A (100) slab of IrCu (C2/m, no. 12) (10.7 Å thick film) was studied in DFT-HSE06 (remark: doubtful: it includes the strain energy of another functional's geometry), where its surface energy equals 1.85 J/m2.
Within r2SCAN+rVV10, a (100) slab of CoPdNi (C2/m, no. 12) (5.3 Å thick film) is found to have a surface energy of 2.18 J/m2.
A (101) slab of LuPb2 (I4/mmm, no. 139) (14.5 Å thick film) was studied in MS-B86bl (remark: doubtful: it includes the strain energy of another functional's geometry), where its surface energy equals 0.64 J/m2.
Within DFT-r2SCAN, the (11-20) surface of Al4PAs3 (P3m1) (4.0 Å film) is found to have a surface energy of 0.69 J/m2.
Within DFT-PBEsol, a (10-10) slab of Ti2RuAl3 (P63/mmc, no. 194) (13.2 Å thick film) is found to have a surface energy of 1.70 J/m2.
The (11-20) surface of SrTiF6 (R-3m) (14.3 Å film) was studied in HISS (remark: doubtful: it includes the strain energy of another functional's geometry), where its surface energy equals 0.12 J/m2.
Within DFT-HSE06, a (010) slab of La6GeSe5 (C2/m, no. 12) (6.4 Å thick film) (remark: doubtful: it includes the strain energy of another functional's geometry) is found to have a surface energy of 0.80 J/m2.
The (11-20) surface of Zr4GaPN2 (P-6m2) (5.0 Å film) was studied in DFT-r2SCAN, where its surface energy equals 1.81 J/m2.